Simulation summary

crystal; space group; theory; remark; mixing energy relative to MoRu2Si and MoRh2Si in the P4/mmm structure [meV atom⁻¹]
MoRuRhSi; I4/mmm; DFT-PBEsol; doubtful: the cell and its end members may not have kept one structure; -27.68
Mo2 Rh1 Ru3 Si2; I4mm; PET-OMat-S (machine-learned potential); doubtful: the cell and its end members may not have kept one structure; -18.25